| Crystal | Space group | Case | Functional | Remark | Result |
|---|---|---|---|---|---|
| HfN (hafnium nitride) | Fm-3m, #225 | Bi substituting for Hf (Bi_Hf), rich limits from the elemental reference phases or the onset of spontaneous vacancy formation, neglecting secondary compound phases | RPBE on r2SCAN geometries | not checked against measurements | Bi impurity formation energy in the Hf-rich limit, referenced to bulk Bi 6.92 eV; Bi impurity formation energy in the N-rich limit, referenced to bulk Bi 6.15 eV |
| an extra Sr atom in hydrogenated amorphous silicon, with 10% H | - | charge 0, mean over cells' lowest sites | DD-PBE0 on r2SCAN geometries | not checked against measurements; a learned potential made the glass; the glass settled further in some cells | solution energy relative to an isolated Sr atom -3.21 eV |
| Li atom inserted into amorphous Ti38B25N37 | - | optimized from starting points in the largest free-volume pockets, avg. over sites | PBEsol on r2SCAN geometries | not checked against measurements; a learned potential made the glass | formation energy in the Li-rich limit (bulk Li reference) -0.95 eV |
| Ta2C (tantalum hemicarbide) | P-3m1, #164 | Rh interstitial (Rh_i) | RPBE on r2SCAN geometries | not checked against measurements | Rh defect formation energy (reference: elemental bulk Rh) 4.93 eV |